DFT results

According to r2SCAN meta-GGA, VPd in P4/mmm has a compression modulus of 216 GPa.
At the MACE-MPA-0 (machine-learned potential) level, HfZrO in P3m1 shows a compression modulus of 178 GPa.
At the SevenNet-0 (machine-learned potential) level, ZnCaBa in No. 123 shows a compression modulus of 18 GPa.
According to WC, double perovskite Ba2NaO6I has a compression modulus of 85 GPa.
According to PET-OMAD-S (machine-learned potential), LuScS3 in No. 62 has a compression modulus of 69 GPa.
At the DFT (PBEsol) level, Co2Pt7 in Fmmm shows a compression modulus of 271 GPa.
According to PET-OMAD-S (machine-learned potential), Sn3Ge4S3Te4 in No. 8 has a compression modulus of 38 GPa.
According to DFT (PBEsol), Pt2MoSi2Ge in No. 26 has a compression modulus of 202 GPa.
At the MACE-MPA-0+D3(BJ) (machine-learned potential) level, ZnAgAsO4 in No. 82 shows a compression modulus of 47 GPa.
According to PET-OMat-S (machine-learned potential), Co2Pt2Ni7 in C2/m has a compression modulus of 204 GPa.
At the HSE06 hybrid DFT level, Ta3NbRu2 in Amm2 shows a compression modulus of 254 GPa.
According to PET-OMat-S (machine-learned potential), Fe3RuCo2Ni2 in Fmm2 has a compression modulus of 109 GPa.
According to SevenNet-0 (machine-learned potential), CuCaAs in No. 187 has a compression modulus of 66 GPa.
According to r2SCAN meta-GGA, In2Sc3Y3N8 in No. 10 has a compression modulus of 186 GPa.
At the HSE06 hybrid DFT level, ordered Na0.75Li0.25BC in No. 187 shows a compression modulus of 148 GPa.
At the DFT (PBEsol) level, Ti2Se3 in No. 11 shows a compression modulus of 67 GPa.
According to MACE-MPA-0 (machine-learned potential), ordered YCuGe0.5Sn0.5 in No. 156 has a compression modulus of 83 GPa.
At the MACE-MPA-0 (machine-learned potential) level, ordered AgInTe1.75Se0.25 in No. 1 shows a compression modulus of 34 GPa.
At the DFT (PBEsol) level, ordered BaGeAs0.5P1.5 in No. 5 shows a compression modulus of 49 GPa.
At the DFT (PBEsol) level, ordered VZn0.5Hg1.5Ga in No. 69 shows a compression modulus of 122 GPa.
According to r2SCAN meta-GGA, In2AgSbTe2 in No. 119 has a compression modulus of 42 GPa.
At the SevenNet-0 (machine-learned potential) level, Rb2Na2Cd2Te3Se in Pm shows a compression modulus of 10 GPa.
According to PET-MAD-S 1.6+D3(BJ) (machine-learned potential), ordered In0.75Ga0.25Te0.25Se0.5S0.25 in No. 10 has a compression modulus of 30 GPa.
According to r2SCAN meta-GGA, Bi2HfSb in No. 36 has a compression modulus of 70 GPa.